Calculated properties

Crystal & Symmetry & System & Method & Remark & E(2-/3-) - E_VBM [eV] & E_CBM - E(2-/3-) [eV] & E(3-/4-) - E_VBM [eV] & E_CBM - E(3-/4-) [eV] \\
\hline
Al7YN8 & Cm, no. 8 & N(Al) defect, site 4b at 0.25 0.26 0.51 & r2SCAN with HSE06 band edges & further charges may be stable & 3.92 & 0.61 & 4.40 & 0.13 \\